DFT results

Au5Al3 (Cmmm) by PET-OMat-S (machine-learned potential) (remark: doubtful: it relaxed to a cell whose proportions differ from the given one's by over 8%) => GH 8.01 GPa, modulus of elasticity (Hill average) 23.49 GPa, isotropic Poisson ratio (VRH) 0.467, aggregate compressional wave velocity VP 3.132 km s⁻¹, polycrystalline shear wave velocity 0.782 km s⁻¹, elastic-constant Debye temperature TD 103.6 K
RaO (P63/mmc) by GAM => atomic volume 24 Å^3/atom
Mn4Co5 (I4/mmm, no. 139) by PBEsol => a 8.400 angstrom, unit-cell edge length c 2.792 angstrom, mass density 8.672 g/cm³, average nearest-neighbour interatomic distance 2.415 angstrom
MgLa2SnO6 (R-3, no. 148) by HSE06 => mass density 6.685 g/cm³, average nearest-neighbour interatomic distance 2.115 angstrom, a 5.700 angstrom, unit-cell edge length c 13.69 angstrom, mean bond length between the Mg site and its 6 nearest neighbours 2.071 angstrom
In3BP2As2 (Cmm2, no. 35) by r²SCAN => atomic volume 23 Å^3/atom
Cr6GaGe (Pm-3), +2.4% biaxial strain in the (001) plane by PBEsol => near-Fermi-level density of states (DOS, window half-width ≈ 0.2 eV) 0.788 states/eV per atom, total energy per atom referenced to zero strain 19.06 meV/atom, average in-plane stress (tensile positive) 10.95 GPa
Ag2Se (Cmcm), on the lattice of Ag2S by PBEsol (remark: doubtful) => hole conductivity effective mass (directional harmonic mean) 0.387 m₀ [measured: unstrained Ag2Se (P212121): hole mass 0.54 m_e]
NbRu5Ge4 (P4/mmm) by LDA => heat of formation -0.3 eV atom⁻¹
TaCo (Pm-3m) by optB88-vdW (remark: not the ground state) => atomic volume 15 Å^3/atom
Cd4HgS2Te3 (Cm, no. 8) by PBEsol+D3 (remark: doubtful: the gap is so narrow that the bands may be crossed or inverted) => calculated energy band gap 0.1 eV
zincblende Si0.5Ge0.5 (F-43m, no. 216) by HSE06 => a 5.547 angstrom, mass density 3.920 g/cm³, average nearest-neighbour interatomic distance 2.402 angstrom, min. Ge–1NN distance 2.402 angstrom, largest Ge–ligand distance in the first coordination shell 2.402 angstrom
Hf4B2GeZn (P-6m2, no. 187) by r²SCAN => atomic volume 17 Å^3/atom
AgIn6Sb (P4/mmm, no. 123) by HSE06 (remark: doubtful: the cell may not be fully relaxed) => atomic volume 26 Å^3/atom
IrAlF6 (R-3) by RPA@r2SCAN => heat of formation -2.5 eV atom⁻¹
Ag4Pb (R-3m, no. 166) by MACE-MPA-0 (machine-learned potential) => elastic stiffness coefficient c44 14.09 GPa, isotropic Poisson ratio (VRH) 0.380, aggregate compressional wave velocity VP 2.692 km s⁻¹, polycrystalline shear wave velocity 1.185 km s⁻¹, elastic-constant Debye temperature TD 144.6 K
Na4K2I5Cl (C2/m, no. 12) by PET-OMat-S+D3(BJ) (machine-learned potential) => atomic volume 34 Å^3/atom